DFT results

Q: What does HSE06 on r2SCAN geometries give for an O atom (bonded to 1 In, 1 Ga and 2 Zn; 2.78 Å from the defect) at an O vacancy holding one H (charge -1; as H on metal; the missing O was bonded to 2 In and 2 Zn; nearest metals Zn at 1.6 Å, Zn at 2.2 Å, In at 2.3 Å, In at 2.6 Å and Zn at 3.1 Å) in amorphous InGaZnO4 (remark: such values missed their lab check; a learned potential made the glass; it may ionize in a larger cell; metals trap two of the electrons, and in HSE06 such forms are almost never as stable as charge +1; includes a lasting rearrangement of the glass; the sign means little, as η is near 1)?
A: The ¹⁷O quadrupole coupling constant (C_Q) is -3.04 MHz.